Computed values

ωB97M-V/SMD//B3LYP-D4 run on oxidation by H₂O₂(aq) combined with F⁻ of the silicon-germanium bond in the Si(GeH₃)₂(OH)-GeH₃ cluster used to model SiGe, 3 more explicit waters, c(etchant) = 1 mol/L, etchant preassembled, oxidation in multiple steps (remark: this method missed its lab check; ωB97M-V's barriers for Ge and SiGe are far above those from measured etch rates) finished: electronic part (gas phase) of the Gibbs activation barrier at 25 °C = -62.0 kJ/mol, continuum solvation contribution to ΔG‡ at 25 °C = 94.8 kJ/mol, zero-point energy contribution to the Gibbs free energy of activation at 25 °C = -7.1 kJ/mol, thermal contribution to the activation enthalpy (excluding zero-point energy) at 25 °C = 1.2 kJ/mol, entropy correction (-TΔS) to the Gibbs activation energy at 25 °C = 52.3 kJ/mol
ωB97M-V/SMD//B3LYP-D4 run on aqueous OH⁻ scission of the corner Si-C bond of SiH-CH₂ in the Si₄(CH₂)₆ cage cluster (other corners H-terminated), modelling SiC, direct mechanism with no adduct intermediate, 3 additional explicit waters, etchant concentration 1 mol/L (remark: this method missed its lab check) finished: electronic part (gas phase) of the Gibbs activation barrier at 25 °C = 14.5 kJ/mol, continuum solvation contribution to ΔG‡ at 25 °C = 64.8 kJ/mol, zero-point energy contribution to the Gibbs free energy of activation at 25 °C = 4.1 kJ/mol, thermal contribution to the activation enthalpy (excluding zero-point energy) at 25 °C = 4.8 kJ/mol, entropy correction (-TΔS) to the Gibbs activation energy at 25 °C = 43.0 kJ/mol
ωB97M-V/SMD//B3LYP-D4 run on hydrolysis of the Si–O bond in the SiO₂ cluster model SiF₃-OSi(OH)₃ by H2O in aqueous solution, neat H₂O, associative path, 4 added explicit H₂O (remark: this method missed its lab check) finished: electronic part (gas phase) of the Gibbs activation barrier at 25 °C = -6.3 kJ/mol, continuum solvation contribution to ΔG‡ at 25 °C = -22.1 kJ/mol, zero-point energy contribution to the Gibbs free energy of activation at 25 °C = 8.9 kJ/mol, thermal contribution to the activation enthalpy (excluding zero-point energy) at 25 °C = -2.5 kJ/mol, entropy correction (-TΔS) to the Gibbs activation energy at 25 °C = 57.1 kJ/mol
ωB97M-V/SMD//B3LYP-D4 run on hydrolysis of the Si–O bond in the SiGe cluster model SiH(GeH₃)₂-OH by H2O in aqueous solution, neat H₂O, associative path, 3 added explicit H₂O (remark: this method missed its lab check) finished: electronic part (gas phase) of the Gibbs activation barrier at 25 °C = 68.7 kJ/mol, continuum solvation contribution to ΔG‡ at 25 °C = -30.9 kJ/mol, zero-point energy contribution to the Gibbs free energy of activation at 25 °C = 5.8 kJ/mol, thermal contribution to the activation enthalpy (excluding zero-point energy) at 25 °C = -1.5 kJ/mol, entropy correction (-TΔS) to the Gibbs activation energy at 25 °C = 47.9 kJ/mol
ωB97M-V/SMD//B3LYP-D4 run on H₃PO₄-induced splitting of Al(OH)F(H₂O)-OAl(OH)₂(H₂O) (Al₂O₃ model cluster) at its Al–O bond under aqueous conditions, microsolvated by 3 extra waters, 1 mol/L etchant, metal binds the entering ligand first (remark: this method missed its lab check; the metal has fewer neighbors than in many solids, so may react far more easily than its film; the metal may hold too few waters; ωB97M-V's barriers on metals are below measured ones; forms with a further bridge, which can be much lower, were left out) finished: electronic part (gas phase) of the Gibbs activation barrier at 25 °C = 134.1 kJ/mol, continuum solvation contribution to ΔG‡ at 25 °C = -74.4 kJ/mol, zero-point energy contribution to the Gibbs free energy of activation at 25 °C = -1.1 kJ/mol, thermal contribution to the activation enthalpy (excluding zero-point energy) at 25 °C = -3.2 kJ/mol, entropy correction (-TΔS) to the Gibbs activation energy at 25 °C = 5.7 kJ/mol
ωB97M-V/SMD//B3LYP-D4 run on hydrolysis of the Al–O bond in the Al₂O₃ cluster model AlCl₂(H₂O)-OAl(OH)₂(H₂O) by H2O in aqueous solution, neat H₂O, hydrolytic route, 3 added explicit H₂O (remark: this method missed its lab check; the metal has fewer neighbors than in many solids, so may react far more easily than its film; the metal may hold too few waters; ωB97M-V's barriers on metals are below measured ones; forms with a further bridge, which can be much lower, were left out) finished: electronic part (gas phase) of the Gibbs activation barrier at 25 °C = 80.2 kJ/mol, continuum solvation contribution to ΔG‡ at 25 °C = -32.3 kJ/mol, zero-point energy contribution to the Gibbs free energy of activation at 25 °C = -1.4 kJ/mol, thermal contribution to the activation enthalpy (excluding zero-point energy) at 25 °C = -0.5 kJ/mol, entropy correction (-TΔS) to the Gibbs activation energy at 25 °C = 1.6 kJ/mol
ωB97M-V/SMD//B3LYP-D4 run on cleavage of SiH(NH₂)₂-H at its Si-H bond by the OH⁻ anion in water, a cluster model of hydrogen-rich nitride or polysilazane, microsolvated by 3 extra waters, 1 mol/L etchant, associative route (remark: this method missed its lab check) finished: electronic part (gas phase) of the Gibbs activation barrier at 25 °C = -43.0 kJ/mol, continuum solvation contribution to ΔG‡ at 25 °C = 26.4 kJ/mol, zero-point energy contribution to the Gibbs free energy of activation at 25 °C = 16.2 kJ/mol, thermal contribution to the activation enthalpy (excluding zero-point energy) at 25 °C = -8.0 kJ/mol, entropy correction (-TΔS) to the Gibbs activation energy at 25 °C = 66.4 kJ/mol
ωB97M-V/SMD//B3LYP-D4 run on aqueous Sn(OH)₃-OSn(OH)₃ + F⁻ reaction (Sn–O cleavage, SnO₂ cluster model), microsolvated by 3 extra waters, 1 mol/L etchant, metal binds the entering ligand first (remark: this method missed its lab check; the metal has fewer neighbors than in many solids, so may react far more easily than its film; the metal may hold too few waters; ωB97M-V's barriers on metals are below measured ones; forms with a further bridge, which can be much lower, were left out) finished: electronic part (gas phase) of the Gibbs activation barrier at 25 °C = 29.2 kJ/mol, continuum solvation contribution to ΔG‡ at 25 °C = 16.8 kJ/mol, zero-point energy contribution to the Gibbs free energy of activation at 25 °C = -0.3 kJ/mol, thermal contribution to the activation enthalpy (excluding zero-point energy) at 25 °C = -2.2 kJ/mol, entropy correction (-TΔS) to the Gibbs activation energy at 25 °C = 4.3 kJ/mol